Calculated properties

We ran PBE on Hf₅CN₄ (#166) (+1.5% uniaxial strain along [1-100]) and found that its electronic density of states near the Fermi level (within about 0.2 eV) is 0.299 states/eV per atom, its E(ε) − E(0) is 2.873 meV/atom and its uniaxial stress (tension positive) is 5.288 GPa.
When Cs₄WTeO₆ (#143) is calculated with PET-OMAD-S (machine-learned potential), the cell volume per atom is 26.9 Å³ per atom.
We ran PET-MAD-S 1.6 (machine-learned potential) on Na₆SbBi (#187) (remark: without LO-TO splitting) and found that its highest-frequency Γ mode without LO–TO splitting is 198 cm-1.
When Cu2OSe (P-4m2) (+2.25% shear strain between [100] and [001]) is calculated with PBE, the electronic density of states near the Fermi level (within about 0.2 eV) is 0.442 states/eV per atom, the average v_F is 4.617 10⁵ m/s, the E(ε) − E(0) is 0.056 meV/atom and the τ is 0.054 GPa.
When Ga4AlP5 (I-4m2) is calculated with LDA, the formation energy per atom is -0.47 eV per atom.
When Ta2W3CN4 (P3m1) is calculated with r²SCAN+rVV10, the electronic density of states near the Fermi level (within about 0.2 eV) is 0.399 states/eV per atom.
When Ba5Fe2V3O14 (P-3m1) is calculated with PBE+U, the formation energy per atom is -2.67 eV per atom.
When Ga₆AlSb₇ (#44) (-0.5% biaxial strain in the (001) plane) is calculated with PBEsol, the cell volume per atom is 28.5 Å³ per atom.